Calculated properties

Calculations on an O atom (neighbours Ga at 1.80 Å (which has 4 O), Zn at 1.91 Å (4 O), In at 2.18 Å (5 O)) in amorphous InGaZnO4 (defect-free, quenched sample 1, 1 eV broadening, energy scale calibrated to ZnO's measured peak) with r²SCAN with half a core hole (remark: not checked against measurements; a learned potential made the glass) yield a X-ray absorption cross-section σ at O K-edge peak 1 of 2 of 1.02 Mb and an O K-edge absorption cross section at the 2nd of 2 peaks of 0.48 Mb.